* C7H8Br3N (space group P2_1/c, #14): r2SCAN+rVV10 occupation n_4p per Br atom 5.3, occupied Br 4p band centre relative to the VBM -1.23 eV
* CsK3Sb2Zn (space group P6_3/mmc, #194): r2SCAN+rVV10 occupation n_5s per Sb atom 1.8, occupied Sb 5s band centre relative to the VBM -7.94 eV, occupation n_5p per Sb atom 4.7, occupied Sb 5p band centre relative to the VBM -0.80 eV
* AuInPtSr (space group R3m, #160): r²SCAN occupation n_5p per In atom 2.4, normalized first moment of the occupied In 5p projected density of states about EF -3.14 eV
* Na2NbSe3 (space group P-1, #2): r²SCAN occupation n_4d per Nb atom 3.9, occupation n_4p per Se atom 4.8, occupied Se 4p band centre relative to the VBM -2.64 eV
* CsScNpS5 (space group Cmcm): r2SCAN+rVV10 occupation n_3p per S atom 4.5, occupied S 3p band centre relative to the VBM -2.90 eV
* TiRhPdAl (space group I-4m2): r²SCAN occupation n_3p per Al atom 2.4, normalized first moment of the occupied Al 3p projected density of states about EF -3.71 eV
* Br6ClOs (space group C2/c, #15): r2SCAN+rVV10 occupation n_5d per Os atom 6.1, occupied Os 5d band centre relative to the VBM -3.45 eV, occupation n_4p per Br atom 5.1, occupied Br 4p band centre relative to the VBM -2.20 eV, occupation n_3p per Cl atom 5.1, occupied Cl 3p band centre relative to the VBM -2.73 eV
* Ag2Ba6IrPd (space group R3, #146): r²SCAN occupation n_5p per Ba atom 6.0, normalized first moment of the occupied Ba 5p projected density of states about EF -14.11 eV, occupation n_5d per Ir atom 8.9, normalized first moment of the occupied Ir 5d projected density of states about EF -1.80 eV, occupation n_4d per Pd atom 9.7, normalized first moment of the occupied Pd 4d projected density of states about EF -2.66 eV
* HfNiO6Te (space group P-31c, #163): r2SCAN+U occupation n_5p per Te atom 1.2, occupied Te 5p band centre relative to the VBM -5.50 eV, occupation n_2p per O atom 5.0, occupied O 2p band centre relative to the VBM -2.51 eV
* H2Mg4NiO6 (space group P-3m1, #164): r2SCAN+U+rVV10 occupation n_3d per Ni atom 8.2, occupied Ni 3d band centre relative to the VBM -2.57 eV, occupation n_2p per O atom 5.4, occupied O 2p band centre relative to the VBM -2.88 eV, occupation n_1s per H atom 0.3, occupied H 1s band centre relative to the VBM -6.94 eV
* IK3O (space group Pm-3m, #221): r2SCAN+rVV10 occupation n_3p per K atom 6.0, occupied K 3p band centre relative to the VBM -14.05 eV, occupation n_2p per O atom 5.4, occupied O 2p band centre relative to the VBM -0.47 eV, occupation n_5p per I atom 5.6, occupied I 5p band centre relative to the VBM -3.90 eV
* CuF8Zn2 (space group C2/m, #12): r²SCAN occupation n_3d per Cu atom 8.6, normalized first moment of the occupied Cu 3d projected density of states about EF -3.75 eV, occupation n_3d per Zn atom 9.8, normalized first moment of the occupied Zn 3d projected density of states about EF -3.86 eV, occupation n_2p per F atom 5.6, normalized first moment of the occupied F 2p projected density of states about EF -2.37 eV
* MoSnTi (space group I4/mmm, #139): r²SCAN occupation n_3d per Ti atom 2.9, normalized first moment of the occupied Ti 3d projected density of states about EF -1.76 eV, occupation n_4d per Mo atom 5.3, normalized first moment of the occupied Mo 4d projected density of states about EF -2.41 eV, occupation n_5s per Sn atom 1.4, normalized first moment of the occupied Sn 5s projected density of states about EF -7.78 eV
* ScSnSr (space group P4/nmm, #129): r²SCAN occupation n_3d per Sc atom 1.8, normalized first moment of the occupied Sc 3d projected density of states about EF -1.30 eV, occupation n_5s per Sn atom 1.6, normalized first moment of the occupied Sn 5s projected density of states about EF -7.30 eV, occupation n_5p per Sn atom 4.0, normalized first moment of the occupied Sn 5p projected density of states about EF -1.84 eV
* CaHfNi2 (space group P4/mmm, #123): r²SCAN occupation n_5d per Hf atom 3.3, normalized first moment of the occupied Hf 5d projected density of states about EF -2.58 eV, occupation n_3d per Ni atom 8.9, normalized first moment of the occupied Ni 3d projected density of states about EF -1.91 eV
* Au2La2Si3 (space group Cmcm, #63): r²SCAN occupation n_3p per Si atom 2.9, normalized first moment of the occupied Si 3p projected density of states about EF -3.42 eV
* TiNb2B6 (space group P6/mmm): r²SCAN occupation n_3d per Ti atom 2.9, normalized first moment of the occupied Ti 3d projected density of states about EF -3.53 eV, occupation n_4d per Nb atom 4.1, normalized first moment of the occupied Nb 4d projected density of states about EF -4.59 eV, occupation n_2p per B atom 2.5, normalized first moment of the occupied B 2p projected density of states about EF -6.02 eV
* B2BaIrRh (space group I-4m2, #119): r²SCAN occupation n_5p per Ba atom 6.0, normalized first moment of the occupied Ba 5p projected density of states about EF -13.73 eV, occupation n_4d per Rh atom 8.2, normalized first moment of the occupied Rh 4d projected density of states about EF -3.50 eV, occupation n_5d per Ir atom 7.9, normalized first moment of the occupied Ir 5d projected density of states about EF -3.80 eV
* AgCeO5V (space group C2/c, #15): r²SCAN occupation n_3d per V atom 2.9, occupied V 3d band centre relative to the VBM -3.78 eV, occupation n_2p per O atom 4.7, occupied O 2p band centre relative to the VBM -2.66 eV
* Pd14AuSn (space group Amm2): r²SCAN occupation n_4d per Pd atom 9.3, normalized first moment of the occupied Pd 4d projected density of states about EF -2.44 eV, occupation n_5d per Au atom 9.7, normalized first moment of the occupied Au 5d projected density of states about EF -4.51 eV, occupation n_5s per Sn atom 1.3, normalized first moment of the occupied Sn 5s projected density of states about EF -8.19 eV
* ZrTiSn (space group I4/mmm): r²SCAN occupation n_5p per Sn atom 3.2, normalized first moment of the occupied Sn 5p projected density of states about EF -2.66 eV
* CsNbRaS4 (space group P2_1/m, #11): r2SCAN+rVV10 occupation n_5p per Cs atom 6.0, occupied Cs 5p band centre relative to the VBM -7.20 eV, occupation n_4d per Nb atom 3.9, occupation n_3p per S atom 4.8, occupied S 3p band centre relative to the VBM -1.51 eV
* GaIn2Sn (space group P4/mmm, #123): r²SCAN occupation n_4p per Ga atom 1.7, normalized first moment of the occupied Ga 4p projected density of states about EF -3.71 eV, occupation n_5s per Sn atom 1.5, normalized first moment of the occupied Sn 5s projected density of states about EF -6.49 eV, occupation n_5p per Sn atom 2.2, normalized first moment of the occupied Sn 5p projected density of states about EF -3.25 eV
* Al2Au2Sr (space group P4/nmm, #129): r²SCAN occupation n_5d per Au atom 9.6, normalized first moment of the occupied Au 5d projected density of states about EF -5.33 eV, occupation n_3p per Al atom 2.5, normalized first moment of the occupied Al 3p projected density of states about EF -2.96 eV
* Gd2O8PV (space group I-4m2, #119): r²SCAN occupation n_3p per P atom 1.0, occupied P 3p band centre relative to the VBM -4.77 eV, occupation n_2p per O atom 4.9, occupied O 2p band centre relative to the VBM -2.28 eV
* Ca6Ga2Rh (space group P-62m, #189): r²SCAN occupation n_4d per Rh atom 9.1, normalized first moment of the occupied Rh 4d projected density of states about EF -1.98 eV, occupation n_4s per Ga atom 1.7, normalized first moment of the occupied Ga 4s projected density of states about EF -5.69 eV, occupation n_4p per Ga atom 3.3, normalized first moment of the occupied Ga 4p projected density of states about EF -1.10 eV
* BaGe4In2Ir4 (space group I-42m, #121): r²SCAN occupation n_5p per Ba atom 5.9, occupied Ba 5p band centre relative to the VBM -13.13 eV, occupation n_5d per Ir atom 8.1, occupied Ir 5d band centre relative to the VBM -3.02 eV, occupation n_5s per In atom 1.3, occupied In 5s band centre relative to the VBM -5.41 eV
* Ga2MnZn (space group P4/mmm, #123): r²SCAN occupation n_3d per Mn atom 5.7, normalized first moment of the occupied Mn 3d projected density of states about EF -3.04 eV, occupation n_3d per Zn atom 9.9, normalized first moment of the occupied Zn 3d projected density of states about EF -8.09 eV, occupation n_4s per Ga atom 1.2, normalized first moment of the occupied Ga 4s projected density of states about EF -7.04 eV
* CaCl6NpRb (space group P-31c, #163): r2SCAN+U occupation n_4p per Rb atom 6.0, occupied Rb 4p band centre relative to the VBM -10.24 eV, occupation n_6d per Np atom 1.6, occupation n_5f per Np atom 4.2, occupied Np 5f band centre relative to the VBM -0.21 eV, occupation n_3p per Cl atom 5.6
* AgLa2Ni (space group P2_1/m, #11): r²SCAN occupation n_4d per Ag atom 9.7, normalized first moment of the occupied Ag 4d projected density of states about EF -5.29 eV
* Au5Ba2Ga2 (space group P4/mmm, #123): r²SCAN occupation n_5p per Ba atom 6.0, normalized first moment of the occupied Ba 5p projected density of states about EF -13.90 eV, occupation n_5d per Au atom 9.7, normalized first moment of the occupied Au 5d projected density of states about EF -4.58 eV, occupation n_4s per Ga atom 1.4, normalized first moment of the occupied Ga 4s projected density of states about EF -6.56 eV
* Mn9Co4Ga11 (space group Cm): r²SCAN occupation n_4p per Ga atom 2.5, normalized first moment of the occupied Ga 4p projected density of states about EF -4.03 eV